Within B3LYP, beta-silver molybdate is found to have a highest phonon frequency as q → 0 including the nonanalytic term of 889 cm⁻¹.